bare monoclinic HfO2(001), surface Hf atom (bonded to 5 O, and to S of the adsorbate; 0.8 Å below the adsorbate-free surface's top heavy atom) beside intact adsorbed H2S, coverage 0.95 per nm² by r²SCAN ΔSCF on r²SCAN+rVV10 geometries (remark: its lab check passed, but had no case like this; the surface is metastable, as it has a lower form; at best metastable, as a reacted form is lower; less sure for a transition metal in a compound) => XPS chemical shift of Hf 4f7/2 from the substrate component -0.01 eV, initial-state contribution to the Hf 4f7/2 core-level shift relative to the substrate peak -0.12 eV, final-state contribution to the Hf 4f7/2 core-level shift relative to the substrate peak 0.11 eV